DFT results

Cu3O2Se [P-6m2], at 5 GPa by PBE+D3 (remark: doubtful) => electronic DOS in a window of about ±0.4 eV centered on the Fermi energy 0.512 states/eV per atom
Ta2Mo2S7Se [P3m1] by PBE+D3(BJ) => electronic DOS in a window of about ±0.4 eV centered on the Fermi energy 0.324 states/eV per atom